DFT-PBE predicts that a (100)-oriented surface of ZrSiTe (P4/nmm, tetragonal) (7.4 Å slab) (remark: doubtful: it includes the strain energy of another functional's geometry) has a surface energy of 1.40 J m⁻².
MACE-MPA-0 (machine-learned potential) gives the (001) surface of PdNiSi2 (P21/m) (5.8 Å film) a surface energy of 1.49 J m⁻².
DFT-PBE gives a (11-20)-oriented surface of PtNi<sub>2</sub>Cu<sub>2</sub>Al<sub>5</sub> (P3m1, trigonal) (6.0 Å slab) (remark: doubtful: it includes the strain energy of another functional's geometry) a surface energy of 1.54 J m⁻².
DFT-PBE predicts that the (110) surface of RuCuAl2 (Cmme) (8.6 Å film) (remark: doubtful: it includes the strain energy of another functional's geometry) has a surface energy of 1.60 J m⁻².
EAM (force field) gives a (110)-oriented surface of AuCuAl<sub>4</sub> (Cmme, orthorhombic) (11.0 Å slab) a surface energy of 1.03 J m⁻².
PBE+D3 predicts that a (110)-oriented surface of LiCuO (I4/mmm, tetragonal) (12.0 Å slab) (remark: doubtful: it includes the strain energy of another functional's geometry) has a surface energy of 0.75 J m⁻².
DFT-r2SCAN gives a (010)-oriented surface of CdHgZn<sub>2</sub>S<sub>4</sub> (Cm, monoclinic) (7.9 Å slab) (remark: doubtful: it includes the strain energy of another functional's geometry) a surface energy of 0.31 J m⁻².
DFT-PBEsol predicts that the (110) surface of InBi (F-43m) (11.8 Å film) has a surface energy of 0.34 J m⁻².
DFT-PBE predicts that a (10-10)-oriented surface of wurtzite ZnO (11.4 Å slab) has a surface energy of 0.84 J m⁻².
DFT-PBEsol gives a (010)-oriented surface of WMo (Cmmm, orthorhombic) (11.1 Å slab) a surface energy of 3.33 J m⁻².
MACE-MPA-0 (machine-learned potential) gives a (110)-oriented surface of B2 ZrRu (Pm-3m, cubic) (13.7 Å slab) a surface energy of 1.86 J m⁻².
DFT-PBEsol gives a (10-10)-oriented surface of W<sub>2</sub>AlN (P6<sub>3</sub>/mmc, hexagonal) (9.8 Å slab) (remark: doubtful: it includes the strain energy of another functional's geometry) a surface energy of 2.59 J m⁻².
DFT-PBE gives the (010) surface of TiGeO4 (Cmmm) (9.8 Å film) a surface energy of 0.95 J m⁻².
DFT-PBE gives a (11-20)-oriented surface of GaAlAs<sub>2</sub> (P3m1, trigonal) (4.0 Å slab) a surface energy of 0.48 J m⁻².
DFT-PBEsol predicts that a (110)-oriented surface of Fe<sub>2</sub>CoNi (Pmmm, orthorhombic) (8.1 Å slab) has a surface energy of 2.50 J m⁻².
DFT-PBE gives the (100) surface of HInO2 (Pmn21) (6.6 Å film) (remark: doubtful: it includes the strain energy of another functional's geometry) a surface energy of 1.01 J m⁻².
PET-OMat-S (machine-learned potential) predicts that the (100) surface of Ag2PAs2Br (Pmn21) (7.4 Å film) (remark: doubtful: the cells may differ in a second way, such as a distortion that only some of them made, so their differences needn't come from the stated change) has a surface energy of -0.06 J m⁻².
revPBE gives the (0001) surface of Lu (P63/mmc) (5.5 Å film) (remark: doubtful: it includes the strain energy of another functional's geometry) a surface energy of 1.01 J m⁻².
DFT-PBEsol predicts that the (001) surface of InI (Cmcm) (14.1 Å film) has a surface energy of 0.19 J m⁻².
rVV10 predicts that a (110)-oriented surface of PdFe<sub>3</sub> (Fm-3m, cubic) (8.3 Å slab) (remark: doubtful: it includes the strain energy of another functional's geometry) has a surface energy of 2.02 J m⁻².
SevenNet-l3i5 (machine-learned potential) predicts that a (100)-oriented surface of Ga<sub>3</sub>Al<sub>2</sub>P<sub>3</sub>As<sub>2</sub> (Imm2, orthorhombic) (3.9 Å slab) has a surface energy of 0.58 J m⁻².
PET-OMat-S (machine-learned potential) gives the (001) surface of RbSO2F (P21/m) (13.6 Å film) a surface energy of 0.07 J m⁻².
SevenNet-l3i5+D3(BJ) (machine-learned potential) predicts that a (001)-oriented surface of monoclinic ZrO<sub>2</sub> (P2<sub>1</sub>/c, monoclinic) (7.8 Å slab) has a surface energy of 1.53 J m⁻². Experimentally, ZrO2 (monoclinic, P21/c) has a mean surface energy of 2.9 J/m² (surface enthalpy, hydrated surface, averaged over facets, calorimetry on nanoparticles).
DFT-r2SCAN gives the (11-20) surface of AuCuSnBi (P3m1) (8.7 Å film) a surface energy of 0.62 J m⁻².